First-principles data

Compound  Space group  Case  Functional  Remark  Result
W(110) (clean surface)  -  reaction HfCp2Me2 → Hf(C5H5)2Me* + Me* (HfCp2Me2 = bis(cyclopentadienyl)dimethylhafnium) at a full inhibitor layer of bis(dimethylamino)dimethylsilane (bound by SiMe2(NMe2)2 → SiC4H12N* + C2H6N*; 1.3 per nm²), 1.48 nm² cell, gas at 10 Pa  transition-state theory on optB88-vdW//r2SCAN+rVV10  not checked against measurements; an unconfirmed saddle; the inhibitors move aside, over an unknown barrier; the product can fall back, so it assumes a further step that takes 1 s; with estimated vibrations  log10 of the net rate per site in s⁻¹, ignoring competing reactions (150 °C) -24.1; log10 of the net rate per site in s⁻¹, ignoring competing reactions (250 °C) -22.6; log10 of the net rate per site in s⁻¹, ignoring competing reactions (350 °C) -21.6
amorphous GaZnO_x (Ga/Zn = 1/1)  -  H atom (neighbours Zn at 1.61 Å (which has 3 O), Ga at 2.03 Å (4 O); nearest O at 2.52 and 2.59 Å) at an O vacancy holding one H (charge +1; as H on metal; the missing O was bonded to 2 Ga and 1 Zn; nearest metals Zn at 1.9 Å, Ga at 2.1 Å, Ga at 2.2 Å, Ga at 3.2 Å and Zn at 3.2 Å)  DFT (r2SCAN)  such values missed their lab check, which had only other elements; a learned potential made the glass  quadrupole coupling C_Q of ²H 0.068 MHz; field-gradient asymmetry η 0.03
gas-phase dissociative ionization e⁻ + RhCp(CO)(SMe2) → RhCp(CO) + Me2S⁺ + 2 e⁻  -  -  B2GP-PLYP-D3(BJ)//ωB97X-D3(BJ)  not checked against measurements; a ground state's spin is unsure  thermochemical threshold energy at 0 K 10.50 eV
In2O3 with an amorphous structure  -  O atom (neighbours In at 2.04 Å (which has 6 O), In at 2.05 Å (5 O), In at 2.09 Å (5 O); 2.89 Å from the defect) at an O vacancy holding one H (charge +1; as H on metal; the missing O was bonded to 4 In; nearest metals In at 1.8 Å, In at 2.6 Å, In at 2.6 Å, In at 3.6 Å and In at 3.6 Å)  LAK ΔSCF on r2SCAN geometries  not checked against measurements; a learned potential made the glass; includes a lasting rearrangement of the glass; without the cell's charged background, about 0.2 eV higher per unit of positive charge  core-level O 1s binding-energy shift (relative to its element's mean in the defect-free film) -0.40 eV
Cu(111) (clean surface)  -  MoF6 adsorbed, 0.88 nm² cell, gas at 10 Pa  transition-state theory on rev-vdW-DF2//r2SCAN+rVV10  this method missed its lab check on desorption  log10 of the equilibrium fractional coverage by the intact molecule, ignoring reactions (250 °C) -4.2
amorphous In-Ga-Zn oxide (In:Ga:Zn = 2:1:3)  -  O atom (bonded to 1 In, 1 Ga and 2 Zn at 1.88 to 2.17 Å), defect-free, quenched sample 2  DFT (r2SCAN)  such values missed their lab check; a learned potential made the glass  quadrupole coupling C_Q of ¹⁷O -4.12 MHz; field-gradient asymmetry η 0.59
α-AlF3(01-12) (CN = 5 site)  -  ligand transfer F* + SnCl4 → Cl* + SnFCl3, which hands Cl to a top Al atom (originally bonded to 5 F), 1.92 nm² cell  RPBE//r2SCAN+rVV10  not checked against measurements  adsorption energy before reaction (negative if bound) 0.19 eV
amorphous HfF4 model  -  reaction Hf* + F* + SiH4(g) → HfH* + SiH3F(g) at a top Hf atom (originally bonded to 6 F), 1.39 nm² cell  r2SCAN+rVV10  not checked against measurements; one site of one small amorphous model  reaction energy of the ligand's uptake 1.21 eV
Pca2₁ Hf0.5Zr0.5O2 with 3.12% Ca on cation sites, compensated by vacancies on 1.56% of O sites  -  (111) film at +2% biaxial strain, one quasi-random Zr16Hf15CaO63 cell, lowest unconstrained path found for polarization reversal in 32 formula units  DFT (PBEsol)  not checked against measurements  switching barrier 23.7 meV per formula unit
amorphous solid Cu80C20  -  melt-quenched  DFT (PBEsol)  some light atoms bonded to each other; not fully relaxed; a learned potential made the glass  typical distance from C to the nearest C 1.34 Å; typical distance from C to the nearest Cu 1.95 Å; typical distance from Cu to the nearest Cu 2.41 Å
gas-phase reaction CoCp(CO) + Si(OH)(NH2)3 → CoH(OSi(NH2)3)Cp(CO)  -  second reactant: a molecular model of a silanol on nitride; surface modeled: silicon nitride  PBE0-D3(BJ)//ωB97X-D3(BJ)  not checked against measurements  reaction enthalpy at 298 K 51.1 kJ/mol
reaction of adsorbed H2O with adsorbed O to form 2 adsorbed OH on the Al/Ni-terminated (110) surface of NiAl  -  -  RPBE//rev-vdW-DF2  -  activation barrier from the separately adsorbed reactants 0.40 eV
electron-impact fragmentation of SiHFClI gas into the cation SiHFI⁺ and the atomic anion Cl⁻  -  -  ωB97M-V//ωB97X-D3(BJ)  not checked against measurements  thermochemical threshold energy at 0 K 8.88 eV
isolated Pt atom on suspended single-layer h-BN containing a hexavacancy whose 6 edge atoms are each passivated by one H  -  -  r2SCAN+rVV10  this method missed its lab check; a lower state that displaces an atom of the sheet isn't counted  binding energy (at its deepest site, against the free atom, positive if bound) 1.89 eV; energy relative to bulk Pt (at its deepest site) 4.22 eV; energy relative to an adatom on the pristine sheet (at its deepest site) -0.19 eV
reduced-density amorphous InGaZnO4 (ρ = 5.53 g cm⁻³)  -  In atom (with a share of the trapped electrons; neighbours O at 2.11, 2.13 and 2.41 Å; nearest metal Zn at 2.61 Å; 4.38 Å from the defect) at interstitial H (charge -1; as a hydroxyl; nearest metals Zn at 2.5 Å, Zn at 2.5 Å, Zn at 2.7 Å, Zn at 3.2 Å and Zn at 3.6 Å)  DFT (r2SCAN)  a learned potential made the glass; it may ionize in a larger cell; metals trap two of the electrons, and in HSE06 such forms are almost never as stable as charge +1; includes a lasting rearrangement of the glass  gain of s electrons in the atom's sphere (relative to the same atom without the defect) 0.23
hafnia  Pca2_1  nearest-neighbor N(O)–Mg(Hf) pair, in its lowest form at each charge  DFT (r2SCAN)  not checked against measurements  relaxation volume (charge +2, Fermi level at the valence band top) 3.4 Å³; relaxation volume (charge +2, Fermi level at the conduction band bottom) 6.9 Å³